DFT results

DFT (PBEsol) gives Nb2W3C2N3 [P-6m2, #187] (remark: doubtful) a resistivity from phonons at 300 K (along c) of 179.9 μΩ cm. r2SCAN meta-GGA predicts that Pd5AuCu2 [I4/mmm] has a resistivity from phonons at 300 K (along c) of 7.446 μΩ cm.